| crystal | space group | case | method | remark | result |
|---|---|---|---|---|---|
| β-Si3N4(0001) with 6.0 NH2 and 6.0 NH per nm² | - | reaction N-Zr(NMe2)3* + NH3 + NH3 → N-Zr(NH2)(NMe2)2* + HNMe2 + NH3 (co-reactant's ligand exchange; following N-H* + Zr(NMe2)4 → N-Zr(NMe2)3* + HNMe2; the grafted Zr is bonded to one NH and one NH2 of the surface), 1.50 nm² cell | HSE06-D3(BJ)//r2SCAN+rVV10 | not checked against measurements | reaction energy from separated reactants to separated products 0.16 eV; reaction energy ΔE at the best site sampled, with reactants and products at infinite separation -0.03 eV; reaction energy ΔE_r before product desorption, referenced to the separated reactants -0.66 eV; E_des of both gaseous products 0.82 eV |
| hexagonal WC | P-6m2 | freestanding (0001) thin film (t = 0.71 nm), 5 atomic planes, W termination on each side, ordered H adsorption on the top surface at 6.8 atoms nm⁻² | DFT (r2SCAN) | - | relaxed interlayer distance between layers 1 and 2 from the top 1.360 Å; relaxed interlayer distance between layers 2 and 3 from the top 1.438 Å; relaxed interlayer distance between layers 3 and 4 from the top 1.434 Å |
| threefold-coordinated Ge atom with one dangling bond and three Ge neighbours, near the interface between Al2O3 and Ge(001) | - | 0.7 Å into the Ge from interface 1, the upper (001) face of Ge against Al2O3, total charge 0, reaction: Ge-H → H in one of that atom's back bonds | HISS | one path at one site in one model; a route with other bond changes is lower; not checked against measurements | E_a,fwd 1.28 eV; reverse barrier 0.56 eV |
| reaction Ni(Cp)* → Ni* + (Cp)* on Ni/Si-terminated NiSi(010) (axes b < a < c) | - | - | rev-vdW-DF2 | this method missed its lab check | E_a from the adsorbed reactant 0.73 eV |
| Si0.5Ge0.5(100)-(2×1), with one H on each dimer atom, then modified (added O: 3.3 per nm²) | - | recoil ejection of SiH from the surface, kick along the outward normal to the group SiH as a whole, which has 1 Si-Ge and 2 Si-O bonds to the surface and whose Si lies 1.36 Å below the highest atom, 1.22 nm² cell at 0 K | RPBE on r2SCAN geometries | not checked against measurements | neutral SiH removal energy at frozen geometry 9.42 eV |
| Ga–P bond oxidation in Ga(OH)2(H2O)-PH2 (GaP cluster model) by aqueous H2O2 | - | oxidation via a stepwise pathway, no additional explicit solvent water, etchant at 1 M | LC-ωPBE-D3(BJ)/SMD//B3LYP-D4 | this method missed its lab check; B3LYP-D4 and ωB97M-V disagree, so the saddle may be misplaced; the metal has fewer neighbors than in many solids, so may react far more easily than its film; the metal may hold too few waters; ωB97M-V's barriers on metals are below measured ones | Gibbs free energy barrier at 25 °C (largest rise from the reactants or any preceding minimum) 117.0 kJ/mol; log10 k (Eyring, per bond, k in s⁻¹, 25 °C, 1 M etchant) -7.7 |
| amorphous 1:2:1 indium-gallium-zinc oxide | - | O atom (neighbours Ga at 1.85 Å (which has 4 O), Ga at 1.86 Å (5 O), Zn at 2.08 Å (4 O); 3.37 Å from the defect) at an O vacancy with one H 3.9 Å away (charge -1; as H on metal; the missing O was bonded to 1 In and 2 Ga; the metals nearest to the vacant site are In at 1.4 Å, Ga at 1.7 Å, Zn at 2.2 Å, Ga at 2.8 Å and Zn at 3.6 Å) | DFT (r2SCAN) | not checked against measurements; a learned potential made the glass; metals trap two of the electrons, and in HSE06 such forms are almost never as stable as charge +1; without the cell's charged background, about 0.2 eV higher per unit of positive charge; with the core hole its sign may differ | initial-state O 1s core-level binding energy shift relative to the O average in the defect-free film -0.07 eV; O 1s binding energy shift without final-state effects, relative to the same atom in the absence of the defect -0.55 eV |
| monoclinic ZrO2 | P21/c | Hf on Zr's site next to Ta on Zr's site, charge 0, spin 1/2, about C1 symmetry, nucleus: O with 3 Zr at 2.17 to 2.25 Å and 1 Ta at 2.23 Å, 2.23 Å from the atom with the most spin | hybrid DFT (HSE06) | - | ¹⁷O isotropic hyperfine coupling constant 2.57 MHz; anisotropic ¹⁷O hyperfine coupling constant b (A∥ = a + 2b) -1.68 MHz; eQV_zz/h at the ¹⁷O nucleus -1.43 MHz; electric field gradient asymmetry parameter 0.28; atomic spin population (Voronoi partitioning) 0.026 electrons; site-projected net spin of p character (PAW sphere) -0.001 electrons |